ScCuTe2 (P3m1), -1% uniaxial strain along [11-20]
functional: PET-OMat-S+D3(BJ) (machine-learned potential)
remark: without LO-TO splitting
top optical phonon: 237 cm-1

InGaAsSb (R3m)
functional: PET-OMat-S (machine-learned potential)
volume: 29.8 Å³/atom

WS<sub>3</sub> (tungsten trisulfide) (P4/nmm)
functional: DFT-PBEsol
volume: 29.1 Å³/atom

MgCdZnTe<sub>3</sub> (P3m1), (0001) in-plane biaxial strain of +1%
functional: DFT-PBEsol
calculated smallest direct gap: 0.870 eV

SnSi<sub>3</sub>Ge<sub>4</sub> (P3m1)
functional: DFT-PBEsol
lattice constant a: 4.000 Å
lattice constant c: 26.42 Å
density: 4.475 g/cm³
mean distance to the nearest neighbour: 2.424 Å

SrPbZr2O6 (Pmm2)
functional: DFT-PBE
density: 6.439 g/cm³
mean distance to the nearest neighbour: 2.158 Å
lattice constant a: 4.151 Å
lattice constant b: 8.336 Å
lattice constant c: 4.272 Å
mean distance from the Sr site to its 4 nearest neighbours: 2.704 Å

TaNbO<sub>5</sub> (P2/m), (010) in-plane biaxial strain of -1%
functional: PET-OMAD-S+D3(BJ) (machine-learned potential)
volume: 11.9 Å³/atom

ZnSnO<sub>2</sub> (Imma)
functional: DFT (LDA)
calculated band gap: 1.29 eV

GeGaSbTe<sub>4</sub> (R3m)
functional: rev-vdW-DF2
volume: 29.5 Å³/atom

In<sub>3</sub>GaN<sub>4</sub> (Cm)
functional: DFT-PBEsol
remark: without LO-TO splitting
top optical phonon: 617 cm-1

Fe<sub>15</sub>Co (Pm-3m)
functional: DFT-PBEsol
density of states within about 0.4 eV of the Fermi level: 0.897 states/eV per atom
spin polarisation near the Fermi level: 27.63 %
largest spin moment on one atom: 2.248 μB

VCoSi (Amm2), +3% biaxial strain in the (001) plane, other dimensions held
functional: PET-MAD-S 1.6 (machine-learned potential)
energy relative to the unstrained cell: 30.51 meV/atom
mean in-plane stress, positive in tension: 13.16 GPa

Ta2NS (Amm2), +1.2% uniaxial strain along [010]
functional: DFT-PBEsol
density of states within about 0.4 eV of the Fermi level: 0.445 states/eV per atom
energy relative to the unstrained cell: 1.306 meV/atom
uniaxial stress, positive in tension: 2.605 GPa

Al<sub>3</sub>PAs<sub>2</sub> (P3m1)
functional: r²SCAN+rVV10
lowest optical phonon at the zone centre (negative if imaginary): 71.60 cm⁻¹

Ga2AlN2Sb (I-4m2)
functional: PBE+D3
density of states within about 0.2 eV of the Fermi level: 0.323 states/eV per atom

Mg<sub>8</sub>S<sub>5</sub>Se<sub>3</sub> (P3m1)
functional: PET-OMat-S (machine-learned potential)
energy of formation: -1.35 eV/atom

CoNiGeSi (Pm)
functional: WC
remark: doubtful: it includes the strain energy of another functional's geometry
energy of formation: -0.42 eV/atom

Pb2AlTaO6 (P4/mmm)
functional: MACE-MPA-0 (machine-learned potential)
remark: without LO-TO splitting
top optical phonon: 676 cm-1

MnPtGa (P6<sub>3</sub>/mmc), (0001) in-plane biaxial strain of -2.4%
functional: DFT-PBE
calculated band gap: 0.00 eV

rutile hafnium oxide, (001) in-plane biaxial strain of +1%
functional: HSE06@PBE
calculated smallest direct gap: 5.669 eV
experiment: unstrained HfO2 (phase not stated): smallest direct gap = 5.9 eV

Hf<sub>2</sub>PtS<sub>5</sub>Se, 2D sheet, uniaxial strain of -1% in the sheet plane, transverse to the shortest primitive vector
functional: DFT-PBE
lattice constant a: 3.653 Å
lattice constant b: 18.07 Å
mean distance to the nearest neighbour: 2.486 Å
height between the outermost atoms: 3.255 Å
shortest distance from Pt to its first shell of neighbours: 2.426 Å
longest distance from Pt to its first shell of neighbours: 2.557 Å

hcp Li (P63/mmc)
functional: DFT-r2SCAN
density of states within about 0.2 eV of the Fermi level: 0.452 states/eV per atom
mean Fermi velocity: 8.703 10⁵ m/s

Ge<sub>5</sub>Si<sub>11</sub> (Pm), (010) in-plane biaxial strain of +2%
functional: DFT-r2SCAN
longest distance from Ge to its first shell of neighbours: 2.493 Å
strain normal to the (010) plane: -0.746 %

LaN<sub>3</sub>O<sub>6</sub> (R3m)
functional: B3LYP
calculated smallest direct gap: 4.596 eV